Simulation summary

Formula, Symmetry, System, Theory, Result
Sc4GaC2Bi, P-6m2, "(11-20) surface, 5.0 Å film", r2SCAN+D3(BJ), theoretical bandgap energy 0.00 eV
Nb3Au2, #139, -, vdW-DF-cx, D(E) averaged from about 0.4 eV below to about 0.4 eV above EF 0.652 states/eV per atom